First-principles data

At the DD-r²SCAN level, C_Al-C_O in α-Al2O3 in R-3c (lowest-energy configuration for each charge state) (remark: not checked against measurements) shows an Ω_rel at q = 0 of 3.0 Å3. At the r2SCAN level, Pt_Si-Li_i in Si-I (lowest-energy configuration for each charge state) (remark: the spin is unsure) shows an Ω_rel at q = 0 of 4.5 Å3, a biaxial strain coefficient of the defect formation energy ((001) plane, tensile positive), lowest value over all orientations, charge state 0 of -139 meV/%, a biaxial strain coefficient of the defect formation energy ((001) plane, tensile positive), highest value over all orientations, charge state 0 of 17 meV/%, a minimum ∂E_form/∂ε over orientations, uniaxial tension along [110] with lateral relaxation, charge state 0 of -104 meV/% and a maximum ∂E_form/∂ε over orientations, uniaxial tension along [110] with lateral relaxation, charge state 0 of 21 meV/%. At the PBEsol level, the K_i defect in HfSiO4 in I41/amd (lowest-energy structure on the migration pathway) (remark: not checked against measurements) shows a relaxation volume in charge state +1 with the Fermi level at the valence band maximum of 14.4 Å3 and a charge-state +1 relaxation volume, Fermi level pinned to the conduction band edge of 18.0 Å3. According to DD-r²SCAN, Li_Al-Mg_Al in wurtzite AlN (lowest-energy configuration for each charge state) (remark: the spin is unsure; not checked against measurements) has an Ω_rel at q = 0 of 9.4 Å3, a dE_f/dε for biaxial strain in the (001) plane, tension positive, q = 0 of -248 meV/%, a minimum ∂E_form/∂ε over orientations, uniaxial tension along [100] with lateral relaxation, charge state 0 of -89 meV/% and a maximum ∂E_form/∂ε over orientations, uniaxial tension along [100] with lateral relaxation, charge state 0 of -88 meV/%. At the DD-r²SCAN level, As on B's site next to Si on B's site in cubic BAs in F-43m (in its lowest form at each charge) (remark: the pair may not be bound; not checked against measurements) shows a relaxation volume in charge state +1 with the Fermi level at the valence band maximum of 32.1 Å3, a charge-state +1 relaxation volume, Fermi level pinned to the conduction band edge of 31.0 Å3, a lower bound over defect orientations of the formation energy change per unit tensile biaxial strain in the (001) plane, charge +1, Fermi level at VBM of -464 meV/%, a max. slope of formation energy vs. (001) biaxial tensile strain across orientational variants of the defect, q = +1, EF = VBM of -411 meV/%, a strain derivative of the defect formation energy for uniaxial stress along [110] (tensile strain positive), charge state +1, EF at the VBM, minimum over defect orientations of -268 meV/% and an upper limit over orientations of the formation energy vs. tensile strain slope, uniaxial stress along [110], charge +1, Fermi energy at the valence band edge of -189 meV/%. According to r²SCAN (VASP), Te on C's site at the intrinsic stacking fault on (111) in C in Fd-3m (q = 0) has a defect relaxation volume away from the fault, in the bulk-like region of 18.8 Å3. At the PBEsol level, the Pd_i defect in sinoite (Si2N2O) (lowest-energy structure on the migration pathway) (remark: a rival form or path lies close; not checked against measurements) shows a relaxation volume in charge state +1 with the Fermi level at the valence band maximum of -1.5 Å3 and a charge-state +1 relaxation volume, Fermi level pinned to the conduction band edge of 8.9 Å3. According to DD-r²SCAN, Sc_Si-C_i in 4H-SiC (lowest-energy configuration for each charge state) (remark: not checked against measurements) has a relaxation volume in charge state +1 with the Fermi level at the valence band maximum of 19.4 Å3, a charge-state +1 relaxation volume, Fermi level pinned to the conduction band edge of 19.9 Å3, a linear strain dependence of the formation energy under in-plane biaxial tension on (001), defect charge +1, Fermi level pinned at the valence band edge of -792 meV/%, a strain derivative of the defect formation energy for uniaxial stress along [100] (tensile strain positive), charge state +1, EF at the VBM, minimum over defect orientations of -354 meV/% and an upper limit over orientations of the formation energy vs. tensile strain slope, uniaxial stress along [100], charge +1, Fermi energy at the valence band edge of -239 meV/%.